Computed values

Within MS-B86bl, MgScCu4 [F-43m, no. 216] is found to have a V/N of 14.5 Å^3/atom. Within PBEsol, Sn2Si3Ge5 [R3m, no. 160] (under +2.25% shear between [0001] and [1-100]) is found to have a ΔE vs. the undeformed cell of 1.429 meV atom⁻¹ and a shear stress σs of 0.843 GPa. Mg5S3SeTe [Imm2] (+2.25% shear strain between [100] and [010]) was studied in CAM-B3LYP, where its calculated VBM–CBM gap equals 5.29 eV. Na2NiPd2 [C2/m] was studied in SOGGA, where its net magnetization equals 0.10 μB/atom.